First-principles data

1. amorphous HfO2 surface with an OH density of 6.7 nm⁻², reaction O-[C3H9Si]* + GaCl3 → O-GaCl2* + [C3H9Si]Cl at a full inhibitor layer of (dimethylamino)trimethylsilane (bound by SiMe3(NMe2) + H* → SiC3H9* + C2H7N; 2.5 per nm²), surface cell area 1.19 nm²: rev-vdW-DF2//r2SCAN+rVV10 (remark: not checked against measurements; one patch of a glass that a learned potential made) transition-state energy (relative to the separated reactants) 0.24 eV, activation barrier (from the adsorbed state) 1.79 eV, reaction energy (from the separated reactants to the adsorbed products) -1.19 eV, reaction energy (from the separated reactants to the separated products) -0.88 eV